Computed values

Ca2Rh3P in R-3m
functional: anisotropic Eliashberg theory in PBEsol
superconducting temperature by anisotropic Eliashberg theory: 2.0 K